Calculated properties

| compound | space group | system | theory | remark | change in the work function from the clean surface's [eV] |
|---|---|---|---|---|---|
| Mo | Im-3m | adsorbed atomic C on the (110) surface, unreconstructed, with the step along [1-11], on the vicinal (5 4 -1) surface with terraces 11.5 Å wide, one C per 8.1 Å of step, with C at the step, bonded to 2 Mo of the step's edge and 2 Mo of the terrace | DFT-PBEsol | converged only to about 0.04 eV | -0.05 |
| tungsten | Im-3m, No. 229 | Cu solute atom at the (110) surface, Cu adatom at the step of unreconstructed vicinal (5 4 -1), 11.6 Å wide terraces, one Cu every 8.2 Å along the [1-11] step direction | DFT-PBEsol | converged only to about 0.04 eV | -0.03 |
| copper | Fm-3m, No. 225 | N atom adsorption on the (111) surface, (557) vicinal, no reconstruction, ⟨110⟩/{100} steps, terrace width 12.4 Å, N at step sites 7.6 Å apart along the edge, coordination: 2 Cu_edge + 2 Cu_foot | DFT-PBEsol | converged only to about 0.04 eV | 0.08 |
| palladium | Fm-3m, No. 225 | In solute atom at the (111) surface, hcp-site adsorption of In on the 13.4 Å wide terraces of unreconstructed (557), A steps ({100} microfacets), 1 adatom per 8.2 Å of step | DFT-PBEsol | converged only to about 0.04 eV | -0.37 |
| Pt | Fm-3m | solute Ag on the (111) surface, unreconstructed, with the B step (close-packed, with a triangular microfacet), on the vicinal (332) surface with terraces 12.8 Å wide, one Ag per 8.3 Å of step, with Ag as an adatom on the terrace, in an fcc hollow | DFT-PBEsol | converged only to about 0.04 eV | -0.62 |
| Ni | Fm-3m | solute Au on the (111) surface, unreconstructed, with the B step (close-packed, with a triangular microfacet), on the vicinal (332) surface with terraces 11.3 Å wide, one Au per 7.3 Å of step, with Au in place of a top-layer Ni atom at the step's foot | DFT-PBEsol | converged only to about 0.04 eV | -0.02 |
| Ru | P63/mmc | solute Cu on the (0001) surface, unreconstructed, with the B step (close-packed, with a triangular microfacet), on the vicinal (01-19) surface with terraces 10.5 Å wide on average, between A and B steps in turn, one Cu per 8.1 Å of step, with Cu in place of a step-edge Ru atom | DFT-PBEsol | converged only to about 0.04 eV | 0.00 |
| silver | Fm-3m, No. 225 | Cl atom adsorption on the (111) surface, chlorine adsorbed in the middle of a 14.1 Å wide terrace of unreconstructed vicinal (557), coordinated to 2 Ag of that terrace, at a coverage of one per 8.6 Å of close-packed type-A step with a square microfacet | DFT-PBEsol | converged only to about 0.04 eV | 0.21 |